Calculated properties

compound & case & method & remark & nuclear quadrupole coupling constant C_Q of ¹⁷O [MHz] \\
\hline
InGaZnO₄ (amorphous) & O atom (bonded to 1 In, 1 Ga and 1 Zn; 2.63 Å from the defect) at interstitial H (charge -1; as a hydroxyl; nearest metals In at 2.6 Å, Zn at 2.6 Å, Ga at 2.7 Å, In at 2.7 Å and In at 2.7 Å) & HSE06 on r2SCAN geometries & such values missed their lab check; a learned potential made the glass; metals trap two of the electrons, and in HSE06 such forms are almost never as stable as charge +1; the sign means little, as η is near 1 & -3.51 \\